First-principles data

formula & system & method & remark & result \\
\hline
Co substituting for Al at the coincidence interface of Al3Sc(111) with Ti-terminated TiN(111) & one solute atom per 0.87 nm², matched at 1:4 surface cells, rotated by 0°, TiN strained by -3.4% and -3.4% & r2SCAN meta-GGA & not checked against measurements; an idealized interface, with no sites tried inside the TiN & energy of the solute at its most stable segregation site minus that on a substitutional site in bulk Al$_{3}$Sc 0.16 eV \\
Al$_{3}$Sc (L12, Cu3Au structure type), Σ5 (310)[001] symmetric tilt GB, Zn on Al site & substituting on the most open Al site, one solute atom per 1.06 nm² & r2SCAN meta-GGA & not checked against measurements & solute binding energy relative to a substitutional site in bulk Al$_{3}$Sc, negative if bound -0.09 eV \\
Ti substituted at Al sites of the Al$_{3}$Sc(111)/wurtzite AlN(000-1) coincidence interface, N-terminated on the AlN side & one solute atom per 1.16 nm², matched at 4:13 surface cells, rotated by 13.9°, AlN strained by 3.2% and 3.2% & RPBE & not checked against measurements; an idealized interface, with no sites tried inside the AlN & energy of the solute at its most stable segregation site minus that on a substitutional site in bulk Al$_{3}$Sc -1.02 eV \\
P substituting for Sc at the coincidence interface of Al3Sc(111) with Ti(0001) & one solute atom per 0.87 nm², matched at 1:4 surface cells, rotated by 0°, Ti strained by -1.6% and -1.6% & r2SCAN meta-GGA & not checked against measurements; an idealized interface, with no sites tried inside the Ti & energy of the solute at its most stable segregation site minus that on a substitutional site in bulk Al$_{3}$Sc -2.11 eV \\